- ordered CaSe0.25Te0.75 in P-4m2: B3LYP theoretical band-gap energy 3.79 eV
- La4TeS3O4 in Cm: HSE theoretical band-gap energy 1.61 eV
- Nb3TiO8 in P2/m, +1.5% uniaxial strain along [001]: GGA-PBEsol length of lattice vector a 4.774 angstrom, cell length b 2.912 angstrom, unit-cell parameter c 9.779 angstrom, mass per unit volume 5.553 g cm⁻³, mean NN distance 1.993 angstrom, minimum first-shell coordination distance d_min of Nb 2.009 angstrom
- Li4V5Cr3O16 in Cm: r²SCAN magnetization M 0.54 Bohr magnetons per atom